DFT results

[B3LYP-D4/C-PCM] second intermediate in the aqueous oxidation of the Si-Sn bond of SiH3-SnH3 (a cluster model of SiGeSn) by HO2⁻, 3 further explicit waters, etchant at 1 mol/L, multistep oxidation; at this point: with the bond broken and a new group on the center: length of the Si–Sn bond to the leaving group = 4.315 Å, Si–O bond distance (new bond) = 1.693 Å, angle subtended at the central atom by the added group and the leaving group = 72 deg